Computed values

Formula & Symmetry & Case & Theory & Remark & Result \\
\hline
Si & - & Au_Si–Oᵢ pair, μ_tot(q = 0) = 1 μB, μ_tot(q = -1) = 0 μB & DD-r2SCAN & - & offset ΔQ of the potential energy curve minima for charge states 0 and -1 1.73 amu^½ Å; maximum atomic displacement between charge states 0 and -1 0.09 angstrom \\
rutile TiO₂ & - & F_O, μ_tot(q = +1) = 0 μB, μ_tot(q = 0) = 1 μB & DD-r2SCAN & depends on the cell's size & offset ΔQ of the potential energy curve minima for charge states +1 and 0 2.29 amu^½ Å; maximum atomic displacement between charge states +1 and 0 0.13 angstrom \\
bixbyite In2O3 & Ia-3 & Zn on In's site, on the In site with 6 O neighbours at a mean 2.19 Å, net spin 2 μB at charge +1 and 1 μB at charge 0 & DFT-r2SCAN & the same atoms are lower as another defect & offset ΔQ of the potential energy curve minima for charge states +1 and 0 1.02 amu^½ Å; maximum atomic displacement between charge states +1 and 0 0.07 angstrom \\
monoclinic InGaZnO₄ & P2/m & F_O–Li_Zn pair, no cation disorder, O site with first shell of 3 In + 1 Zn at mean distance 2.12 Å, net spin moment 2 μB in charge state +2 and 1 μB in charge state +1 & DFT-HSE06 & one charge would lose its carrier to a band & offset ΔQ of the potential energy curve minima for charge states +2 and +1 2.72 amu^½ Å; maximum atomic displacement between charge states +2 and +1 0.14 angstrom \\
3C-SiC & F-43m & Be_Si, μ_tot(q = -1) = 1 μB, μ_tot(q = -2) = 0 μB & DFT-HSE06 & - & offset ΔQ of the potential energy curve minima for charge states -1 and -2 1.15 amu^½ Å; maximum atomic displacement between charge states -1 and -2 0.25 angstrom \\
wurtzite AlN & P63mc & Fe on Al's site, net spin 4 μB at charge +1 and 5 μB at charge 0 & HISS & - & offset ΔQ of the potential energy curve minima for charge states +1 and 0 0.93 amu^½ Å; maximum atomic displacement between charge states +1 and 0 0.07 angstrom \\
MgO & - & Fe_Mg, μ_tot(q = 0) = 4 μB, μ_tot(q = -1) = 3 μB & DD-r2SCAN & - & offset ΔQ of the potential energy curve minima for charge states 0 and -1 1.21 amu^½ Å; maximum atomic displacement between charge states 0 and -1 0.13 angstrom \\
HfZrO4 & Pc & Ag on Hf's site, net spin 1 μB at charge 0 and 0 μB at charge -1 & DFT-r2SCAN & - & offset ΔQ of the potential energy curve minima for charge states 0 and -1 2.14 amu^½ Å; maximum atomic displacement between charge states 0 and -1 0.23 angstrom \\
baddeleyite (ZrO₂) & - & Cu_Zr, μ_tot(q = +1) = 2 μB, μ_tot(q = 0) = 1 μB & DFT-HSE06 & the same atoms are lower as another defect & offset ΔQ of the potential energy curve minima for charge states +1 and 0 2.70 amu^½ Å; maximum atomic displacement between charge states +1 and 0 0.19 angstrom \\
beta-Si₃N₄ & - & Hᵢ–Hᵢ pair, μ_tot(q = +2) = 0 μB, μ_tot(q = +1) = 1 μB & DFT-r2SCAN & one charge is never the lowest (negative U); the pair isn't bound at some charges & offset ΔQ of the potential energy curve minima for charge states +2 and +1 1.93 amu^½ Å; maximum atomic displacement between charge states +2 and +1 1.38 angstrom \\
cubic diamond (C) & - & Ge_C–Mg_C pair, μ_tot(q = -1) = 1 μB, μ_tot(q = -2) = 0 μB & DFT-HSE06 & it has rearranged away from the named sites; the pair isn't bound at some charges & offset ΔQ of the potential energy curve minima for charge states -1 and -2 0.92 amu^½ Å; maximum atomic displacement between charge states -1 and -2 0.11 angstrom \\
corundum (Al₂O₃) & - & Alᵢ, total magnetic moment 0 μB for q = +1 and 1 μB for q = 0, metastable configuration at q = +1 & DFT-HSE06 & - & offset ΔQ of the potential energy curve minima for charge states +1 and 0 2.80 amu^½ Å; maximum atomic displacement between charge states +1 and 0 0.43 angstrom \\
GaAs & - & Moᵢ, μ_tot(q = +1) = 1 μB, μ_tot(q = 0) = 0 μB & DD-r2SCAN & - & offset ΔQ of the potential energy curve minima for charge states +1 and 0 2.55 amu^½ Å; maximum atomic displacement between charge states +1 and 0 0.14 angstrom \\
GaSb & - & Sb_Ga, μ_tot(q = +2) = 0 μB, μ_tot(q = +1) = 1 μB & HISS & - & offset ΔQ of the potential energy curve minima for charge states +2 and +1 1.97 amu^½ Å; maximum atomic displacement between charge states +2 and +1 0.08 angstrom \\
alpha-quartz SiO₂ & P3₂21 & Zr_Si–Oᵢ pair, μ_tot(q = +2) = 2 μB, μ_tot(q = +1) = 1 μB & DFT-HSE06 & it has rearranged away from the named sites & offset ΔQ of the potential energy curve minima for charge states +2 and +1 7.97 amu^½ Å; maximum atomic displacement between charge states +2 and +1 1.11 angstrom \\
monoclinic HfO₂ & P2₁/c & F_O–In_Hf pair, oxygen site having 3 hafnium neighbours, mean distance 2.08 Å, excess of spin-up over spin-down worth 1 μB at charge +1 and 0 μB at charge 0 & DD-r2SCAN & - & offset ΔQ of the potential energy curve minima for charge states +1 and 0 3.29 amu^½ Å; maximum atomic displacement between charge states +1 and 0 0.17 angstrom \\
monoclinic Ga₂O₃ & - & Zr_Ga–V_O pair, on an Ga site with 6 O neighbours (mean 2.00 Å) and an O site with 4 Ga neighbours (mean 2.01 Å), total moment 1 μB at q = +2 and 0 μB at q = +1, metastable geometry at q = +2 and +1 & DD-r2SCAN & one charge is never the lowest (negative U); the pair isn't bound at some charges & offset ΔQ of the potential energy curve minima for charge states +2 and +1 3.53 amu^½ Å; maximum atomic displacement between charge states +2 and +1 0.32 angstrom \\
ZnSe & - & V_Se, μ_tot(q = +1) = 1 μB, μ_tot(q = 0) = 0 μB & DFT-HSE06 & one charge is never the lowest (negative U) & offset ΔQ of the potential energy curve minima for charge states +1 and 0 12.02 amu^½ Å; maximum atomic displacement between charge states +1 and 0 0.86 angstrom \\
Ge monovacancy in the vicinity of the Si₀.₅Ge₀.₅(001)/SiO₂ interface with Si₀.₅Ge₀.₅ epitaxially strained to Si & - & depth in Si₀.₅Ge₀.₅ = 2.0 Å relative to interface 2, first-shell neighbours 1×Ge, 3×Si & DFT-HSE06 & one site in one model; one charge is only metastable; the defect moves or rebonds away from this site; includes a wider rearrangement of the stack; not converged with the cell's size; this method missed its lab check; includes rebonding & total mass-weighted displacement, +2/0 34.1 amu^½ Å \\
N-on-O substitutional defect near the amorphous HfO₂/amorphous InGa₃Zn₂O₈ heterointerface & - & distance to interface 1 = 0.6 Å, in a-InGa₃Zn₂O₈, nearest neighbors 1 × Ga, 1 × Hf, 1 × Zn & DFT-HSE06 & one site in one model; one charge is only metastable; the glass itself may hold the carrier; includes a wider rearrangement of the stack; not converged with the cell's size; this method missed its lab check; includes rebonding & total mass-weighted displacement, +1/0 23.2 amu^½ Å \\
N-on-O substitutional defect near the amorphous Al₂O₃/amorphous InGa₃Zn₂O₈ heterointerface & - & at a depth of 5.2 Å in amorphous Al₂O₃ from interface 1, 4-fold coordinated by Al & DFT-HSE06 & one site in one model; a metastable level; includes a wider rearrangement of the stack; not converged with the cell's size; this method missed its lab check; includes rebonding & total mass-weighted displacement, +4/+3 12.9 amu^½ Å \\
GaN & - & B_Ga–V_N pair, μ_tot(q = +3) = 0 μB, μ_tot(q = +2) = 1 μB & DFT-r2SCAN & one charge is never the lowest (negative U) & offset ΔQ of the potential energy curve minima for charge states +3 and +2 4.17 amu^½ Å; maximum atomic displacement between charge states +3 and +2 0.28 angstrom \\
C_i near the SiO₂/4H-SiC interface, polar (0001) and (000-1) faces & - & 4H-SiC(000-1)/a-SiO₂, C face, interface 2, 4.5 Å into a-SiO₂, with 1 O + 1 Si nearest neighbours in charge state +2 and 1 O + 2 Si in charge state -2 & DFT-HSE06 & one site in one model; one charge is only metastable; includes a wider rearrangement of the stack; its rebonding leaves an atom further out short of a bond; involves a charge that breaks a bond of the interface's own; not converged with the cell's size; this method missed its lab check; includes rebonding & total mass-weighted displacement, -1/-2 16.2 amu^½ Å \\
zinc-blende AlAs & F-43m & vacancy of As, net spin 0 μB at charge +1 and 1 μB at charge 0 & HISS & one charge is never the lowest (negative U) & offset ΔQ of the potential energy curve minima for charge states +1 and 0 4.85 amu^½ Å; maximum atomic displacement between charge states +1 and 0 0.30 angstrom \\